diamond cubic Si (space group #227), (Sb_Si + C_i) complex, lowest formation energy configuration for each q by r2SCAN meta-GGA → lowest principal value of the elastic dipole (positive if it expands the crystal) (charge -1, Fermi level at the valence band top) 1.2 eV, middle principal value of the elastic dipole (positive if it expands the crystal) (charge -1, Fermi level at the valence band top) 7.4 eV, highest principal value of the elastic dipole (positive if it expands the crystal) (charge -1, Fermi level at the valence band top) 21.1 eV
zincite (ZnO), (Ag_Zn + Li_Zn) complex, lowest formation energy configuration for each q by r2SCAN meta-GGA (remark: the pair may not be bound; not checked against measurements) → lowest principal value of the elastic dipole (positive if it expands the crystal) (charge -2, Fermi level at the valence band top) 1.9 eV, middle principal value of the elastic dipole (positive if it expands the crystal) (charge -2, Fermi level at the valence band top) 2.1 eV, highest principal value of the elastic dipole (positive if it expands the crystal) (charge -2, Fermi level at the valence band top) 2.9 eV
alpha-Al2O3 (space group R-3c), Ca on Al's site next to Y on Al's site, in its lowest form at each charge by r2SCAN meta-GGA (remark: not checked against measurements) → lowest principal value of the elastic dipole (positive if it expands the crystal) (charge -1, Fermi level at the valence band top) 20.5 eV, middle principal value of the elastic dipole (positive if it expands the crystal) (charge -1, Fermi level at the valence band top) 48.8 eV, highest principal value of the elastic dipole (positive if it expands the crystal) (charge -1, Fermi level at the valence band top) 51.4 eV
β-Ga2O3 (space group C2/m), Fe on Ga's site next to Zr on Ga's site, in its lowest form at each charge by r2SCAN meta-GGA (remark: the supercell may bias an open shell's anisotropy; not checked against measurements) → lowest principal value of the elastic dipole (positive if it expands the crystal) (charge 0) 13.1 eV, middle principal value of the elastic dipole (positive if it expands the crystal) (charge 0) 13.4 eV, highest principal value of the elastic dipole (positive if it expands the crystal) (charge 0) 16.2 eV
hexagonal La2O3 (space group P-3m1), F on O's site next to Zr on La's site, in its lowest form at each charge by r2SCAN meta-GGA (remark: not checked against measurements) → lowest principal value of the elastic dipole (positive if it expands the crystal) (charge +2, Fermi level at the valence band top) -7.8 eV, middle principal value of the elastic dipole (positive if it expands the crystal) (charge +2, Fermi level at the valence band top) -4.8 eV, highest principal value of the elastic dipole (positive if it expands the crystal) (charge +2, Fermi level at the valence band top) 0.9 eV
4H-SiC, defect pair of a substitutional sulfur impurity at the carbon site and a substitutional vanadium impurity at the silicon site, lowest formation energy configuration for each q by HSE06 hybrid DFT (remark: not checked against measurements) → lowest principal value of the elastic dipole (positive if it expands the crystal) (charge +2, Fermi level at the valence band top) 0.9 eV, middle principal value of the elastic dipole (positive if it expands the crystal) (charge +2, Fermi level at the valence band top) 24.0 eV, highest principal value of the elastic dipole (positive if it expands the crystal) (charge +2, Fermi level at the valence band top) 24.4 eV
monoclinic HfO2 (space group P21/c), Sc on Hf's site next to interstitial H, in its lowest form at each charge by HSEsol (remark: the supercell may bias an open shell's anisotropy; not checked against measurements) → lowest principal value of the elastic dipole (positive if it expands the crystal) (charge +1, Fermi level at the valence band top) -3.2 eV, middle principal value of the elastic dipole (positive if it expands the crystal) (charge +1, Fermi level at the valence band top) 0.0 eV, highest principal value of the elastic dipole (positive if it expands the crystal) (charge +1, Fermi level at the valence band top) 6.0 eV
HfZrO4 (space group #7), (C_O + Ta_Hf) complex, alloy with ordered site occupancies, energetically preferred defect structure taken separately for each charge by DD-r2SCAN (remark: not checked against measurements) → lowest principal value of the elastic dipole (positive if it expands the crystal) (charge +3, Fermi level at the valence band top) -0.6 eV, middle principal value of the elastic dipole (positive if it expands the crystal) (charge +3, Fermi level at the valence band top) 7.2 eV, highest principal value of the elastic dipole (positive if it expands the crystal) (charge +3, Fermi level at the valence band top) 10.1 eV
zinc-blende GaP (space group F-43m), Ag on Ga's site, in its lowest form at each charge by r2SCAN meta-GGA (remark: not checked against measurements) → lowest principal value of the elastic dipole (positive if it expands the crystal) (charge -1, Fermi level at the valence band top) -1.4 eV, middle principal value of the elastic dipole (positive if it expands the crystal) (charge -1, Fermi level at the valence band top) 4.0 eV, highest principal value of the elastic dipole (positive if it expands the crystal) (charge -1, Fermi level at the valence band top) 4.0 eV
HfSiO4 (space group #141), (La_Hf + V_O) complex, lowest formation energy configuration for each q by r2SCAN meta-GGA (remark: not checked against measurements) → lowest principal value of the elastic dipole (positive if it expands the crystal) (charge -1, Fermi level at the valence band top) 13.4 eV, middle principal value of the elastic dipole (positive if it expands the crystal) (charge -1, Fermi level at the valence band top) 20.9 eV, highest principal value of the elastic dipole (positive if it expands the crystal) (charge -1, Fermi level at the valence band top) 21.5 eV
BN (space group F-43m), Zn on B's site next to a vacancy of B, in the lowest form on its migration path by GGA-PBEsol (remark: the pair may not be bound; not checked against measurements) → lowest principal value of the elastic dipole (positive if it expands the crystal) (charge -4, Fermi level at the valence band top) 33.1 eV, middle principal value of the elastic dipole (positive if it expands the crystal) (charge -4, Fermi level at the valence band top) 33.5 eV, highest principal value of the elastic dipole (positive if it expands the crystal) (charge -4, Fermi level at the valence band top) 34.3 eV
c-In2O3, (Ga_In + O_i) complex, lowest formation energy configuration for each q by HSE06 hybrid DFT (remark: not checked against measurements) → lowest principal value of the elastic dipole (positive if it expands the crystal) (charge +2, Fermi level at the valence band top) 2.1 eV, middle principal value of the elastic dipole (positive if it expands the crystal) (charge +2, Fermi level at the valence band top) 5.2 eV, highest principal value of the elastic dipole (positive if it expands the crystal) (charge +2, Fermi level at the valence band top) 14.4 eV